First-principles data

Calculations on the band of the scissor of NH2 bonded to Si (mixed with the scissor of NH2 bonded to Hf and Si; 3 modes per cell) at the reacting site after the step N-H* + HfCl4 → N-HfCl3* + HCl on amorphous Si3N4 surface carrying 4.3 × 10¹⁴ NH2/cm² and 4.3 × 10¹⁴ NH/cm² (1.2 nm² surface cell) with r2SCAN+rVV10 (remark: such values missed their lab check in r2SCAN+rVV10; one small patch, and a learned potential made the glass; the product may have lower forms) yield a harmonic frequency ω of the band's lowest-frequency mode of 1528 cm^-1, a harmonic vibrational frequency of the band's highest mode of 1555 cm^-1, a harmonic vibrational frequency for an electric field normal to the surface of 1538 cm^-1 and an ω_harm (E ∥ surface) of 1533 cm^-1.
Calculations on an O atom (bonded to 1 In and 2 Ga; 3.49 Å from the defect) at interstitial H (charge +1; as a hydroxyl; nearest metals Ga at 2.5 Å, Ga at 2.5 Å, In at 2.8 Å, In at 2.8 Å and Ga at 3.2 Å) in amorphous InGaZnO4 with DFT-r2SCAN (remark: such values missed their lab check; a learned potential made the glass; includes a lasting rearrangement of the glass) yield a ¹⁷O QCC (C_Q) of 3.45 MHz and an asymmetry parameter η of the electric field gradient tensor of 0.76.
Calculations on a complex of an Al substitutional and a S substitutional (AlSi–SSi) in diamond cubic Si (space group Fd-3m, #227) (total magnetic moment 0 μB for q = +1 and 1 μB for q = 0) with DD-r2SCAN (remark: such values missed their lab check) yield a PL band width W(0 K) for electron capture by the +1 state of 0.03 eV and a spectral width of the emission at T = 0 K (h⁺ capture, initial q = 0) of 0.16 eV.
With harmonic transition-state theory on RPBE//rev-vdW-DF2, we obtain for the reaction Ru(CH2CHCH2)2(cod)* → Ru(cyclo[CCH2CH2CHCHCH2CH2CH])(CH2CHCH2)2* + H* on Ru(0001) precovered with 1.9 CH2CHCH2 per nm² (1.59 nm² cell, cod: 1,5-cyclooctadiene) (remark: the barrier may be too high, as the path starts above the reactants' lowest state; any barrier to entering the layer is left out; may be too fast, as any rise to the separated fragments isn't counted) a log10(sr) at 300 °C, with sr the reactive sticking coefficient without blocking by the layer of -30.1.
With DFT-PBEsol, we obtain for the step edge parallel to [001] between (110) terraces of WSi2 (C11b, (1×1), one-layer step, vicinal (320) surface, terrace width w = 11.3 Å) (remark: the same calculation in r2SCAN+rVV10 missed its lab check) a step energy per repeat unit along the edge of 1109 meV and a formation energy per unit length of step edge of 141.9 meV/Å.
Calculations on zb-AlN:Mg,Mo with Mg on 6.25% and Mo on 2.08% of cation sites (fully relaxed Al44Mg3MoN48 supercell, one special quasi-random structure) with DFT (LDA) (remark: not checked against measurements) yield a ΔE vs. wurtzite (B4) of 37.6 meV per formula unit.
With PBEsol ΔSCF on r2SCAN+rVV10 geometries, we obtain for a surface Mo atom (bonded to 10 Mo, and to N of the adsorbate; 0.1 Å above the adsorbate-free surface's top heavy atom) beside intact adsorbed tBuNH2 on clean (110) surface of molybdenum (areal coverage of 0.89 per square nanometer) (remark: its lab check passed, but had no case like this) a Mo 3d5/2 core-level binding energy (CLBE, Fermi-level reference, aligned to one measured peak) of 227.81 eV and a Mo 3d5/2 core-level shift with respect to the substrate line of -0.09 eV.
With CCSD(T)//ωB97X-D3(BJ), we obtain for the gas-phase silylation SiBr4 + SiHCl3 → SiBr3SiCl3 + HBr (remark: not checked against measurements) a ΔHr(T = 298 K) of 76.3 kJ/mol.
Calculations on Al(CH3)3* → Al(CH3)2* + CH3* over CoAl(110) terminated by Al and Co, PF3 precoverage 3.3 nm⁻² (supercell area of 0.91 nm²) with harmonic transition-state theory on rev-vdW-DF2 (remark: this method missed its lab check on clean surfaces' barriers; an adsorbed state may be short-lived; no saddle, as the path falls straight to the products; DFT didn't follow the whole path) yield a log10 of the reverse rate constant in s⁻¹ at 300 °C, per site at unit coverages of -0.3.
With CCSD(T)//ωB97X-D3(BJ), we obtain for the gas-phase reaction TiCl4 + HBr → TiBrCl3 + HCl (remark: the same calculation in ωB97M-V missed its lab check on transition metals' reaction enthalpies) a ΔHr(T = 298 K) of -3.3 kJ/mol.
With PBEsol ΔSCF on r2SCAN+rVV10 geometries, we obtain for a C atom (bonded to 3 H and C; one of 4 alike) of intact adsorbed Hf(OEt)4 on amorphous Al2O3 bearing 7.2 OH groups per square nanometer (areal coverage of 0.45 per square nanometer) (remark: not checked against measurements; one small patch, and a learned potential made the glass; the surface is metastable, as it has a lower form; a bond of the surface opens) a core-level C 1s binding-energy shift (relative to C bonded to 3 H and C in gaseous Hf(OEt)4) of -0.66 eV.
Calculations on vacancy-mediated Au diffusion in Hf (space group P6_3/mmc, #194) (substitutional on the Hf site, paired with V_Hf) with optB86b-vdW on r2SCAN geometries (remark: the same calculation in r2SCAN missed its lab check on differences between solutes) yield a diffusion activation energy at the equilibrium vacancy concentration of 2.99 eV and a diffusion activation energy at constant vacancy concentration of 0.67 eV.
Calculations on the reaction Ti(N(CH3)2)3(Cp)* → Ti(N(CH3)2)3* + (Cp)* on Si-terminated C54-TiSi2(111) precovered with 13.2 H per nm² (supercell area of 1.82 nm²) with harmonic transition-state theory on optB88-vdW//rev-vdW-DF2 (remark: the same calculation in rev-vdW-DF2 missed its lab check on clean surfaces' barriers; the surface itself rearranges; counts from the reactant's rearranged layer; the top may be too high, as its layer is in a higher form than the reactant's; the search may have missed a lower arrangement of the layer; may include a further rebuilding of the surface; may be too fast, as any rise to the separated fragments isn't counted) yield a log10(sr) at 300 °C, with sr the reactive sticking coefficient without blocking by the layer of -12.6.
With r2SCAN+rVV10, we obtain for the band of the in-plane vibration of H bonded to three Ir (the lower in wavenumber of 2 such; one mode per cell) at the reacting site before the step NMe2* + H* → HNMe2 (earlier: HNMe2 dissociates at a bond to H) on bare Ir(111) (1.0 nm² cell) (remark: not checked against measurements) a per-cell infrared absorption intensity for light polarized normal to the surface of 0.0 km/mol.
With rev-vdW-DF2, we obtain for CH2CHCCH adsorbed on Al-terminated NiAl(100) (remark: this method missed its lab check) a ΔE_ads (negative for stable adsorption) of -3.82 eV and an E_f (vs. CH4(g), H2(g)) of 3.08 eV.
With RPBE, we obtain for O diffusion along the coincidence interface of Mo(110) with Ta-terminated WC-type TaN(0001) (commensurate 15:14 interface supercell, rotated 0.4°, TaN strained 1.4%/-0.7%) (remark: the same calculation in r2SCAN missed its lab check; an idealized interface; the path in the bulk is nearly flat, and its top is unsure) an activation energy in the easiest direction minus the bulk value of 1.44 eV and an effective boundary activation energy with segregation, Qgb + E_seg, minus the bulk activation energy (lowest-Q direction) of -0.79 eV.
Calculations on a Ga atom (with a share of the trapped electrons; neighbours O at 1.89, 1.91 and 1.92 Å; nearest metal Zn at 2.68 Å; 1.46 Å from the defect) at an O vacancy (charge 0; the missing O was bonded to 1 Ga and 2 Zn; nearest metals Ga at 1.5 Å, Zn at 1.5 Å, Zn at 1.8 Å, Ga at 3.1 Å and Zn at 3.2 Å) in amorphous Ga-Zn oxide (Ga:Zn = 1:5) with DFT-r2SCAN (remark: such values missed their lab check; a learned potential made the glass) yield a C_Q(⁷¹Ga) of -15.7 MHz and an asymmetry parameter η of the electric field gradient tensor of 0.53.
Calculations on the reaction HfCp2N* → HfCpN* + (Cp)* on Hf/N-terminated HfN(100) with harmonic transition-state theory on RPBE//rev-vdW-DF2 yield a log10 of the reverse rate constant in s⁻¹ at 300 °C, per site at unit coverages of 8.0.
With LAK on r2SCAN geometries, we obtain for an O atom (bonded to 3 Ga at 1.85 to 1.89 Å) (the 4th highest in coupling of 4 such) in amorphous GaZnO_x (Ga/Zn = 5/1) (quenched structure 8, no defects) (remark: such values missed their lab check; a learned potential made the glass) a ¹⁷O QCC (C_Q) of 3.87 MHz.
With ωB97M-V/SMD//B3LYP-D4, we obtain for Si–O bond cleavage in Si(OH)3-OSiH3 (a cluster model of SiO2) by H3PO4 in aqueous solution (with 3 extra explicit water molecules and 1 M etchant, via an associative route) (remark: this method missed its lab check) a relative electronic energy of the pre-reactive complex (separated reactants set to zero) of -53.8 kJ/mol.
Calculations on the aqueous oxidation of the Si-Ge bond of Si(GeH3)(OH)2-GeH3 (a cluster model of SiGe) by H2O2 (2 further explicit waters, etchant at 1 mol/L, an alternative to the lowest path found, one-step oxidation) with LC-ωPBE-D3(BJ)/SMD//B3LYP-D4 (remark: this method missed its lab check; ωB97M-V's barriers for Ge and SiGe are far above those from measured etch rates) yield an activation free energy at 25 °C (largest rise from the reactants or any earlier minimum) of 129.3 kJ/mol.
Calculations on H loss from SiH3CH3* to give SiH2CH3* and H* on the Si-terminated (10-12) facet of NbSi2 already carrying 5.2 I adatoms per nm² (supercell area of 1.53 nm²) with rev-vdW-DF2 (remark: this method missed its lab check on clean surfaces' barriers; the surface itself rearranges; the layer rearranges into a higher form than its reference, and a lower one may exist; it binds differently on the clean surface) yield a ΔEa,app (covered − clean), with gas-phase reference states of 0.48 eV.
With HSE06 + one-dimensional multiphonon theory, we obtain for a complex of F replacing O and a vacancy on the Ga sublattice (FO–VGa) in β-Ga2O3 (Ga site with 4 O neighbours at a mean 1.84 Å and O site with 3 Ga neighbours at a mean 1.91 Å, magnetic moment 1 μ_B at q = -1 and 0 μ_B at q = -2, metastable configuration at q = -1) (remark: the carrier changes its orbital on the way; the host also self-traps holes; from an extrapolated curve; other routes probably dominate; such values missed their lab check badly, and real capture can be far faster) a direct MPE hole capture cross section at 300 K (initial charge -2) of 3e-15 cm², a direct MPE hole capture cross section at 150 K (initial charge -2) of 5e-15 cm², a direct MPE hole capture cross section at 450 K (initial charge -2) of 2.3e-15 cm², a hole capture coefficient Cp at 300 K by direct multiphonon capture, initial charge state -2 of 1.8e-08 cm³/s and an activation energy of the hole capture cross section near 300 K for charge state -2 of -0.02 eV.
Calculations on the gas-phase protolysis TiHCpCl2 + H2 → TiH2CpCl + HCl with transition-state theory with Eckart tunneling on PW6B95-D3(BJ)//ωB97X-D3(BJ) (remark: the same calculation in ωB97M-V missed its lab check on rates) yield a log₁₀ of the rate coefficient in cm³ molecule⁻¹ s⁻¹ at 100 °C in the high-pressure limit of -35.6, a log₁₀ of the rate coefficient in cm³ molecule⁻¹ s⁻¹ at 200 °C in the high-pressure limit of -30.5, a log₁₀ of the rate coefficient in cm³ molecule⁻¹ s⁻¹ at 300 °C in the high-pressure limit of -27.1 and a log₁₀ of the rate coefficient in cm³ molecule⁻¹ s⁻¹ at 400 °C in the high-pressure limit of -24.8.
With rev-vdW-DF2, we obtain for Al(N(CH3)2)(Me-amd) adsorbed on Al-terminated Ni2Al3(10-11) (Me-amd: N,N'-dimethylacetamidinate) a shortest Al-Al bond length at the adsorbate/surface interface of 2.54 angstrom, a shortest N–Al bond length between adsorbate and surface of 2.00 angstrom, a shortest C–Al bond length between adsorbate and surface of 2.05 angstrom, a longest Al-N bond length in the adsorbate of 1.97 angstrom, a longest C-N bond length in the adsorbate of 1.55 angstrom and a d(Al–C) in the adsorbate of 2.53 angstrom.
Calculations on a periodically ordered alloy containing 1 N_As per 8 As lattice sites in GaAs (space group F-43m, #216) (neutral Ga8As7N supercell, space group F-43m, uniaxial tension along [111], all other stress components relaxed) with DFT-r2SCAN yield an E_strain at tensile strain ε = 1% of 0.9 meV/atom, an E_strain at tensile strain ε = 2.5% of 5.6 meV/atom, an E_strain at tensile strain ε = 3.8% of 12.5 meV/atom, an E_strain at tensile strain ε = 4.4% of 16.8 meV/atom, an E_strain at tensile strain ε = 5% of 21.9 meV/atom and an E_strain at tensile strain ε = 6.2% of 33.2 meV/atom.
Calculations on the reaction Ge-Se + NH3 → Ge-NH2 + H-Se of one molecule with one Ge-Se bond in amorphous GeSe2 (at one 2.4 Å bond picked for a low transition state, with the attacked Ge bonded to 4 Se, and the leaving Se to 2 Ge at an angle of 79° to the bond) with r2SCAN+rVV10 (remark: not checked against measurements; a learned potential made the glass) yield a pre-reactive complex energy relative to the separated reactants (free molecule and empty glass) of -0.53 eV.
With optB88-vdW//rev-vdW-DF2, we obtain for the reaction SiH2N(C(CH3)(NCH3))(CH3)* ⟶ Me-amd* + SiH2* on a NiSi(010) slab terminated by Ni and Si (cell axes ordered b < a < c) (Me-amd: N,N'-dimethylacetamidinate) (remark: not checked against measurements) a reaction energy at infinite separation of the adsorbed species of -0.68 eV.
Calculations on Co(tmeda)Cl2 adsorbed on Si-terminated CoSi2(111) precovered with 8.1 Cl per nm² (1.49 nm² cell, tmeda: tetramethylethylenediamine) with RPBE//rev-vdW-DF2 (remark: the same calculation in rev-vdW-DF2 missed its lab check on clean surfaces; the surface itself rearranges) yield a ΔE_ads (negative for stable adsorption) of -0.13 eV.
Calculations on random vacancies on the Ti sublattice of Ti5Si3 (space group P6_3/mcm, #193) (defect site fraction 6.2/100 overall, 10% on Ti sites, FM initial guess, static ions, mean over x, y and z, σ = σ_↑ + σ_↓) with PBEsol + Kubo-Greenwood (remark: spin mixing could raise it; the host has few or slow carriers, so it may be off severalfold; relaxed without spin) yield an electrical resistivity in the T → 0 limit of 246 μΩ·cm and a specific residual resistivity of the defects ρ0/c of 39 μΩ cm per % of sites.
With DFT-r2SCAN, we obtain for a complex of interstitial N and interstitial N (N_{i}–N_{i}) in 4H-SiC (space group P6_3mc, #186) (4H polytype, -2 charge state, C site with 4 Si neighbors at 1.88–1.90 Å) a Si Bader charge averaged over 2 atoms located 2.7 Å from the center of the defect of 2.76 e, a Bader effective charge of an individual Si atom at a distance of 2.8 Å from the defect center of 2.84 e, a C Bader charge averaged over 3 atoms located 3.0 Å from the center of the defect of -2.72 e and a C Bader charge averaged over 2 atoms located 3.6 Å from the center of the defect of -2.73 e.
With DFT-HSE06, we obtain for a vacancy on the Se sublattice (VSe) in zinc blende ZnSe (total magnetic moment 1 μB for q = +1 and 0 μB for q = 0) (remark: one charge is never the lowest (negative U); such values missed their lab check) a ΔE_rel at q = 0, initial geometry q = +1 of 1.25 eV.